{"compound": "Hf₂SrBaO₆", "space_group": "R3m", "system": "with the lattice vectors of BaSrTi₂O₆", "method": "PBEsol", "mean electron mass [m_e]": 0.41}
{"compound": "In2AlP2As", "space_group": "Imm2", "system": "-1% uniaxial strain along [010]", "method": "LDA (VWN)", "calculated smallest direct gap [eV]": 0.883}
{"compound": "Sn₃Ge₅S₃Se₅", "system": "sheet", "method": "r²SCAN+rVV10", "mean electron mass [m_e]": 0.33}
{"compound": "Hg₃Mg₃S₅Se", "space_group": "P3m1", "method": "PET-OMat-S (machine-learned potential)", "shear modulus (Hill average) [GPa]": 17.27, "Young's modulus (Hill average) [GPa]": 46.53, "elastic constant C11 [GPa]": 75.06, "elastic constant C12 [GPa]": 42.45, "elastic constant C13 [GPa]": 34.27, "elastic constant C33 [GPa]": 83.65}